{"compound": "ZnCa2AsN", "space_group": "#11", "method": "r²SCAN", "remark": "without LO-TO splitting", "maximum zone-center phonon frequency (no LO-TO splitting) [cm-1]": 631}
{"compound": "MoTiCa2O6", "space_group": "#2", "method": "r²SCAN+U", "remark": "without LO-TO splitting", "maximum zone-center phonon frequency (no LO-TO splitting) [cm-1]": 761}